Simulation summary

Formula, Space group, Case, Method, Remark, Result
MgAg2, Immm, -, r2SCAN, -, electronic DOS in a window of about ±0.2 eV centered on the Fermi energy 0.275 states/eV per atom; average Fermi velocity 13.03 10⁵ m/s
NbMo, I4_1/amd, "(110) facet, film thickness 4.5 Å", LDA, "doubtful: the k-mesh, or the interpolation on it, may be too coarse", electronic DOS in a window of about ±0.2 eV centered on the Fermi energy 1.294 states/eV per atom
MnP-type NiSi, Pnma, "(001) surface, 5.5 Å film", r2SCAN, -, electronic DOS in a window of about ±0.2 eV centered on the Fermi energy 0.553 states/eV per atom
NiAl (nickel monoaluminide), -, "(110) thin film, thickness ~8 Å, Pt replacing the outermost Al atoms", revPBE, -, electronic DOS in a window of about ±0.2 eV centered on the Fermi energy 0.772 states/eV per atom